First-principles data

r2SCAN on r2SCAN+rVV10 geometries predicts that the adsorbed product of the step O-H* + AlMe3 → O-AlMe2* + CH4 on hydroxylated α-Al2O3(0001) surface with 15.3 bridging OH groups per nm² (coverage 0.73 per nm²) (remark: the product may have lower forms) has a shift of the vacuum level by the adsorbate (relative to the adsorbate-free surface) of 0.88 eV.
PBE0-D3(BJ)//ωB97X-D3(BJ) gives the gas-phase abstraction reaction of NbBr5 with CH3 to give NbBr4 and CH3Br (remark: the same calculation in ωB97M-V missed its lab check on activation energies) an activation enthalpy at 298 K (from separated reactants, doublet path) of -2.3 kJ/mol.
r2SCAN+rVV10 gives Ir(111) slab, initially bare, with F surface coverage of 7.9 atoms per square nanometre (0.76 nm² cell) a mean Bader charge (added F bonded to 1 Ir) of -0.51 e and a mean F-Ir bond length (added F bonded to 1 Ir) of 1.901 Å.
PBEsol predicts that a rutile-type TiO2–SiO2 superlattice with (110) interfaces (1 and 1 cation planes in turn, stress-free, space group Pmm2, the ideal rutile cell's axes a ≤ b) (remark: not checked against measurements; undoped rutile TiO2 comes out much too soft) has a mean polar displacement of Ti along a of 0.000 Å, a mean polar displacement of Ti along b of 0.000 Å and a mean polar displacement of Ti along c of 0.061 Å.
B2GP-PLYP-D3(BJ)//ωB97X-D3(BJ) predicts that the gas-phase dissociation InMe2(NEtMe) → InMe2 + NEtMe (remark: not checked against measurements) has a bond dissociation energy at 0 K of 2.71 eV.
RPBE//rev-vdW-DF2 gives cleavage of hydrogen from surface-bound C2H5, with CH3CH and H both staying adsorbed, on C54-TiSi2(111) terminated by silicon (remark: not checked against measurements) a reaction energy (each species adsorbed separately) of 0.56 eV.
HSE06 predicts that interstitial H in 4H-SiC in P63mc (4H polytype, charge 0, spin 1/2, about C3v symmetry, nucleus: Si with 4 C at 1.88 to 1.89 Å, 3.95 Å from the atom with the most spin, mean of 3 alike) (remark: this charge is never the stable one; the isotropic part lacks core polarization) has a principal ²⁹Si hyperfine value (smallest in size) of -25.8 MHz, a principal ²⁹Si hyperfine value (middle in size) of -26.0 MHz and a principal ²⁹Si hyperfine value (largest in size) of -36.2 MHz.
LDA gives a rutile TiO2 supercell (8 formula units) containing 1 oxygen vacancy and 2 Y substituting for Ti (lowest arrangement found, (110) film at +2% biaxial strain, space group Imm2, the ideal rutile cell's axes a ≤ b) (remark: not checked against measurements; for one orientation of the dopants; undoped rutile TiO2 comes out much too soft; includes local shifts around the defects) a mean polar displacement of Ti along a of 0.067 Å, a mean polar displacement of Ti along b of 0.067 Å, a mean polar displacement of Ti along c of 0.000 Å and an ionic polarization from formal charges of 8.8 μC/cm².
PBEsol ΔSCF on r2SCAN geometries gives an O atom (bonded to 3 Hf at 2.06 to 2.07 Å; 4.1 Å into the amorphous HfO2 from the electrode's outer plane) in a stack of amorphous HfO2 layer between (001)-oriented TiN electrodes (remark: atoms' shifts narrowly missed their lab check; one small model of the interface; the stack has a lower, rebuilt form; the shift's zero is unsure by a few tenths of an eV) a core-level O 1s binding-energy shift (relative to the mean line 3 to 5.5 Å from the metal in the amorphous HfO2) of -0.07 eV, an initial-state part of the O 1s shift (relative to the mean line 3 to 5.5 Å from the metal in the amorphous HfO2) of -0.06 eV and a final-state (screening) part of the O 1s shift (relative to the mean line 3 to 5.5 Å from the metal in the amorphous HfO2) of -0.01 eV.
RPBE//r2SCAN+rVV10 gives the reaction Hf(OiPr)4 → Hf(OiPr)3* + OiPr* (Hf(OiPr)4 = tetraisopropoxohafnium) on bare Mo(110) (1.54 nm² cell) (remark: not checked against measurements) a reaction energy (from the separated reactants to the adsorbed products, with the surface annealed) of -0.27 eV.
r2SCAN gives a Zn atom (bonded to 4 O; 3.99 Å from the defect) at interstitial H (charge +1; as a hydroxyl; nearest metals Ga at 2.3 Å, Zn at 2.5 Å, In at 2.6 Å, In at 2.9 Å and Ga at 2.9 Å) in amorphous phase of In-Ga-Zn-O with 1:3:6 cation stoichiometry (remark: such values missed their lab check; a learned potential made the glass) a quadrupole coupling C_Q of ⁶⁷Zn of 20.8 MHz and a field-gradient asymmetry η of 0.68.
r2SCAN predicts that vacancy-mediated silver diffusion in cubic CoSi2 (cobalt disilicide) in Fm-3m, #225 (on Si's site, paired with a vacancy of Si) (remark: not checked against measurements; a structure wasn't relaxed in its final electronic state; an upper bound; activation energies built on it missed their lab check) has a migration barrier (in all three dimensions) of 1.77 eV and a top of the highest hop in which the guest moves (above the lowest guest-vacancy pair) of 1.27 eV.
r2SCAN-D4//ωB97X-D3(BJ) predicts that gas-phase dissociative attachment (e + SiH2(OH2) → H + SiH(OH2)⁻, anion made up of weakly associated fragments) (remark: not checked against measurements) has a thermochemical threshold energy at 0 K of 1.93 eV.
r2SCAN+rVV10 predicts that a Si dangling bond (backed by two N and one O) near the interface of Si4O5N2 on Si(001) (4.1 Å into the amorphous Si4O5N2 from interface 1, total charge 0, reaction: Si• + HCl → Si-Cl + H) (remark: one path at one site in one model; the released atom ends up bonded, not free; a doubtful saddle; no saddle lies above both ends; not checked against measurements) has a forward barrier of 0.00 eV.
ωB97X-D3(BJ) gives gaseous GeMe2(SiH3)⁻ (singlet, anion of: dimethyl(silyl)germanium) a Ge-C distance (center to ligand) of 2.042 Å, a Ge-Si distance of 2.420 Å, a C-Ge-C angle of 96 degrees and a C-Ge-Si angle of 94 degrees.
HSE06 gives a Hf atom (bonded to 5 O at 1.98 to 2.25 Å; 2.3 Å from the defect's centre; 2.0 Å into the amorphous HfO2 from the interface) at an O vacancy (charge +2; 3.1 Å into the amorphous HfO2 from the interface) in a stack of amorphous HfO2/amorphous Al2O3 heterostructure (remark: one small model of the interface) an intrinsic-atomic-orbital (IAO) charge of Hf (ground state) of 1.62 e.
r2SCAN predicts that the bound vacancy–oxygen pair in hexagonal Ru (ruthenium) in P6_3/mmc, #194 (O next to 3 Ru) (remark: not checked against measurements) has a binding energy of interstitial O to the vacancy (positive if they attract, without zero-point energy) of 2.55 eV and a binding energy of interstitial O to the vacancy (positive if they attract, with zero-point energy) of 2.59 eV.
r2SCAN gives a molybdenum dopant on an aluminum site in monoclinic YAl3N4 in Cm, #8 (an ordered alloy, on the 2a site with 4 N neighbours at a mean 1.95 Å) a Bader charge of the Mo atom (defect charge +3) of 2.25 e, a Bader charge of the Mo atom (defect charge +2) of 2.01 e and a Bader charge of the Mo atom (defect charge +1) of 1.77 e.
r2SCAN gives interstitial H in a TaN(001)/a-HfO2/TaN(001) stack (2.1 Å from the electrode's outer plane at interface 1, 8.0×10¹³ per cm²) (remark: one site in one model) a number of Bader electrons that the electrode gains from the defect of -0.16, a length of the H atom's shortest bond, to Ta of 2 Å and a Bader charge of the H atom of -0.59 e.
r2SCAN+rVV10 predicts that methoxo(methyl)bis(methylcyclopentadienyl)hafnium adsorbed on a full inhibitor layer of trimethoxy(propyl)silane (bound by Si(nPr)(OMe)3 + H* → SiC5H13O2* + CH4O; 2.5 per nm²), less one molecule per cell, on amorphous HfO2 with 6.7 OH per nm² (1.19 nm² cell) (remark: one patch of a glass that a learned potential made) has a shortest distance from the molecule's H to the surface's O of 2.34 Å, a height of the precursor's Hf above the undisturbed layer's top heavy atom of 0.6 Å and a net Bader charge of the adsorbed molecule of 0.00 e.
LAK on r2SCAN geometries predicts that a Ga atom (bonded to 5 O; 3.90 Å from the defect) at an O vacancy holding one H (charge -1; as H on metal; the missing O was bonded to 3 Ga; nearest metals Ga at 1.7 Å, Ga at 1.9 Å, Ga at 2.3 Å, Ga at 3.4 Å and Ga at 3.6 Å) in Ga2O3 in the amorphous state (remark: such values missed their lab check; a learned potential made the glass; metals trap two of the electrons, and in HSE06 such forms are almost never as stable as charge +1) has a quadrupole coupling C_Q of ⁷¹Ga of -24.6 MHz.
transition-state theory with Eckart tunneling on PBE0-D3(BJ)//ωB97X-D3(BJ) predicts that the gas-phase abstraction Ru(C6H6)(chd) + H → Ru(cyclo[CH2CHCHCHCHCH])(C6H6) + H2 (chd: 1,3-cyclohexadiene) (remark: not checked against measurements) has a log10 of the rate constant in cm³ molecule⁻¹ s⁻¹ (100 °C, high-pressure limit) of -11.6, a log10 of the rate constant in cm³ molecule⁻¹ s⁻¹ (200 °C, high-pressure limit) of -11.5, a log10 of the rate constant in cm³ molecule⁻¹ s⁻¹ (300 °C, high-pressure limit) of -11.4 and a log10 of the rate constant in cm³ molecule⁻¹ s⁻¹ (400 °C, high-pressure limit) of -11.3.
a mean-field microkinetic model on r2SCAN+rVV10//rev-vdW-DF2 (worse than guessing on published processes) gives RhSi thermal ALD with sequential Rh(CH2CHCH2)(CO)2 and Si3H8 pulses on Si-terminated RhSi(011) (MnP-type cell with b < a < c) (doses: 10 Pa for 2 s then 100 Pa for 10 s, with 5 s purges) (remark: this model missed its lab check; growth from the precursor alone may be false; the model has no sink for the precursor's carbon, so any that stays limits growth; no growth of RhSi, with solid SiC favoured; that may be false, as this functional puts deposition too far uphill) a net Rh growth per cycle (100 °C) of 0.00 atoms/nm² and a net Si growth per cycle (100 °C) of 0.00 atoms/nm².
r2SCAN+rVV10 predicts that a slab model of the orthorhombic Pca21 Hf0.5Zr0.5O2 (101) surface (free-standing, 8 cation layers) (polar axis c, Hf and Zr in alternate planes, 1×2 cell, with 3 × (OH⁻ added on the positive face and H⁺ added on the negative face) per 74 Å² cell) (remark: not checked against measurements) has a mean bond length in cation layer 7 (counted from the polarization's positive face) of 2.131 Å and a mean bond length in cation layer 8 (counted from the polarization's positive face) of 2.075 Å.
r2SCAN predicts that 3C-SiC (space group F-43m) with 0.926% of the C atoms replaced by In (4.5×10²⁰ cm⁻³) (periodic array of neutral dopants, at the undoped r2SCAN lattice, no spin-orbit coupling) (remark: not checked against measurements) has a calculated mean energy of the majority-spin impurity band in the gap (above the valence band edge) of 1.21 eV, a calculated bottom of the majority-spin impurity band in the gap (above the valence band edge) of 1.15 eV, a calculated top of the majority-spin impurity band in the gap (above the valence band edge) of 1.28 eV, a filling of the majority-spin impurity band in the gap of 100 %, a share on In of the majority-spin impurity band in the gap of 30 % and a share on In's neighbors of the majority-spin impurity band in the gap of 24 %.
LAK on r2SCAN geometries predicts that an O atom (bonded to 1 In, 1 Ga and 2 Zn; to 2 In, 1 Ga and 1 Zn without the defect; 2.17 Å from the defect) at an O vacancy holding one H (charge +1; as H on metal; the missing O was bonded to 2 In and 1 Zn; nearest metals In at 1.8 Å, Zn at 1.9 Å, In at 2.1 Å, In at 3.3 Å and Zn at 3.4 Å) in amorphous phase of In-Ga-Zn-O with 3:1:1 cation stoichiometry (remark: such values missed their lab check; a learned potential made the glass; includes a lasting rearrangement of the glass) has a quadrupole coupling C_Q of ¹⁷O of -1.87 MHz.
optB88-vdW//r2SCAN+rVV10 gives the reaction MoO2Cl2 → MoO2Cl* + Cl* at a full inhibitor layer of (dimethylamino)trimethylsilane (bound by SiMe3(NMe2) → SiC5H14N* + ½ H2; 1.8 per nm²), less one molecule per cell, on bare Pt(111) (1.67 nm² cell) (remark: not checked against measurements) a reaction energy (from the separated reactants to the adsorbed products) of -1.79 eV.
CCSD(T)//ωB97X-D3(BJ) gives the gas-phase dissociative electron attachment e⁻ + MgH(NHMe) → MgH⁻ + NHMe (remark: not checked against measurements) a thermochemical threshold energy at 0 K of 2.41 eV.
r2SCAN-D4/SMD//B3LYP-D4 with 12 explicit outer waters predicts that the aqueous equilibrium [TeO(OH)2(H2O)2] + Cl⁻ + H⁺ ⇌ [TeCl(OH)3(H2O)2] (remark: not checked against measurements, and ωB97M-V/SMD's mean absolute error on binding constants is 1.8 log units) has a log10 of the equilibrium constant at 25 °C of 2.5.
r2SCAN + transition-state theory gives an O vacancy in amorphous InGaZnO4 of low density (4.75 g/cm³) (168-atom sample no. 7) (remark: a learned potential made the glass; not checked against measurements) a log10 of the defect's diffusivity in cm²/s (at 100 °C, Fermi level at the conduction band minimum, with trapping at charge 0) of -23.1, a log10 of the defect's diffusivity in cm²/s (at 200 °C, Fermi level at the conduction band minimum, with trapping at charge 0) of -18.7, a log10 of the defect's diffusivity in cm²/s (at 300 °C, Fermi level at the conduction band minimum, with trapping at charge 0) of -15.9 and a log10 of the defect's diffusivity in cm²/s (at 400 °C, Fermi level at the conduction band minimum, with trapping at charge 0) of -13.9.
r2SCAN predicts that an O atom (bonded to 1 In and 3 Zn; 2.97 Å from the defect) at an O vacancy (charge +2; the missing O was bonded to 2 In and 2 Zn; nearest metals Zn at 1.8 Å, Zn at 2.4 Å, In at 2.6 Å, Zn at 2.6 Å and In at 2.7 Å) in amorphous In-Zn oxide (In:Zn = 1:3) (remark: not checked against measurements; a learned potential made the glass; without the cell's charged background, about 0.2 eV higher per unit of positive charge; with the core hole its sign may differ) has an initial-state O 1s binding-energy shift (relative to its element's mean in the defect-free film) of 0.14 eV and an initial-state O 1s binding-energy shift (relative to the same atom without the defect) of 0.22 eV.
r2SCAN with a full core hole gives an O atom (neighbours In at 2.07 Å (which has 5 O), In at 2.15 Å (6 O), In at 2.17 Å (5 O)) in amorphous phase of In-Ga-Zn-O with 2:1:1 cation stoichiometry (defect-free, quenched sample 2, 1 eV broadening, energy scale calibrated to ZnO's measured peak) (remark: such values missed their lab check; a learned potential made the glass) an onset of the O K-edge absorption (where the cross-section reaches 0.25 Mb) of 531.15 eV, a centroid of the O K-edge absorption (over 528 to 548 eV) of 538.12 eV, a peak energy of the O K-edge absorption (1st of 3 peaks) of 533.0 eV, a peak energy of the O K-edge absorption (2nd of 3 peaks) of 538.2 eV and a peak energy of the O K-edge absorption (3rd of 3 peaks) of 543.7 eV.